Simulation summary

With r²SCAN, we obtain for the (100) surface of LiAlS2 (space group P-4m2) a surface energy of 0.67 J/m2.

With r²SCAN+rVV10, we obtain for a (001)-oriented ordered Cd0.375Zn0.625Br2 surface (space group P2/m) a surface energy of 0.11 J/m2.